Calculated properties

Si(100)-(2×1), with one OH and one H on each dimer, and every OH on the same side of the row, surface Si atom (bonded to O and 2 Si, and to O of the adsorbate; 1.5 Å below the adsorbate-free surface's top heavy atom) beside reacted COS (inserted into a surface Si-Si bond), coverage 0.85 per nm² by r2SCAN on r2SCAN+rVV10 geometries (remark: the surface is metastable, as it has a lower form; other products may be lower) → Si Bader charge (ground state) 1.53 e, final-state Bader charge of Si, including the core-hole charge 0.83 e
4H-carborundum in P63mc, Cl-Mg pair (Cl_{C}–Mg_{Si}), 4H polytype, charge +1, on the C site with 4 Si at 1.89 Å and the Si site with 4 C at 1.89 to 1.90 Å by r²SCAN → QTAIM charge of a single Si atom 3.8 Å away from the defect centre 2.73 e, QTAIM charge of a single C atom 4.0 Å away from the defect centre -2.73 e, average net Bader charge of 2 carbon atoms at a distance of 4.1 Å from the defect centre -2.74 e
ZrO2(-111) (monoclinic, clean surface), Si atom (bonded to 3 H and Si, and to O of the surface) of intact adsorbed Si2H6, coverage 0.75 per nm² by r2SCAN on r2SCAN+rVV10 geometries (remark: at best metastable, as a reacted form is lower) → Si Bader charge (ground state) 2.49 e, final-state Bader charge of Si, including the core-hole charge 1.38 e, gain in QTAIM electron population of the adsorbate due to the core hole (exaggerates the charge transfer) 0.38